Computed values

Calculations on Fe$_2$Pt$_4$CuNi (space group Pmma, #51) (2 + 2 superlattice) with PBE yield a mean distance from Cu to its 12 nearest neighbours of 2.710 Å.